Simulation summary

Compound  Symmetry  Case  lab value  Method  Remark  E_vac − E_F [eV]
MnP-type NiSi  Pnma  (001) surface, 5.5 Å film  NiSi (Pnma): work function = 4.84 eV (approximate value)  PBE  -  4.17
Ti2Nb3HfC6  C2/m  (100) surface, 19.9 Å slab  -  PBEsol  -  3.97
rock-salt TaC  Fm-3m  (110) surface, 7.9 Å film  TaC (Fm-3m): work function = 3.8 eV  PBEsol  -  4.10
Ge3C  P3m1  (11-20) surface, 3.6 Å slab  -  r2SCAN  -  4.47
3R-NbS2  R3m  2D form, layer count 4  -  LDA  -  6.38
rutile-type RuO2  -  (100) surface, 11.2 Å slab  RuO2 (tetragonal, P42/mnm): work function = 5.2 eV  PBEsol  -  5.64
RuIr  P-6m2  (11-20) surface, 9.5 Å film  -  PBE  -  4.80
VPBr  P6_3mc  2D form, layer count 2  -  PBE+D3(BJ)  doubtful  4.12
Al4CuRu  I422  (100) surface, 11.9 Å slab  -  r²SCAN+rVV10  -  4.32
B2 TiZn  Pm-3m  (110) surface, 10.9 Å film  -  HSE06  doubtful: the step to a band edge, which was taken from another method's bands, may not hold here  4.29
fluorite-type PtAl2  Fm-3m  (111) surface, 13.6 Å film  -  PBEsol  -  4.23
W3Mn  R-3m  (0001) surface, 5.3 Å film  -  LDA  -  4.41
HfPtGe2  Pmn21  (100) surface, 7.6 Å film  -  optB86b-vdW  -  4.54
TiTaC  P3m1  (11-20) surface, 10.7 Å film  -  PBEsol  -  3.47
PdHf2  I4/mmm  (100) surface, 9.8 Å slab  -  PBE  -  3.68
Sn3S2Se3Te  -  P substituting for Se (site 2 of 3) in a sheet, 1 in 9  -  PBE  doubtful  5.84
TiP  P6_3/mmc  (11-20) surface, 3.5 Å slab  -  PBEsol  -  4.98
PtFe  R-3m  (11-20) surface, 6.7 Å slab  -  PBEsol  -  4.75
CoAgCu  P3m1  (11-20) surface, 6.6 Å film  -  PBEsol  not the ground state  4.45
AlPtCo2  I4/mmm  (100) surface, 9.1 Å slab  -  LDA  -  5.02
L10 VIr  -  (110) surface, 9.6 Å slab  -  vdW-DF-cx  -  4.52
WC-type MoN  -  (11-20) surface, 10.0 Å slab  MoN (phase not stated): work function = 5.33 eV (capacitor top electrode material)  PBEsol  -  4.35
GeTe  P6_3/mmc  (10-10) surface, 14.7 Å slab  GeTe (R3m): work function = 4.8 eV (2e+20 carriers per cm³, p-type, from Al-Al2O3-GeTe junction, tunnelling)  PBEsol  -  4.30
Sn3Sc  P6_3/mmc  (0001) surface, 8.4 Å slab  -  vdW-DF-cx  -  3.98